First-principles data

## fcc Cu Σ5 (001) twist grain boundary containing Cl, one solute atom per 0.64 nm²
r²SCAN results
remark: not checked against measurements
free-surface segregation energy from a substitutional site in bulk Cu (negative if bound) (solute at its most stable site on either fracture surface): -3.99 eV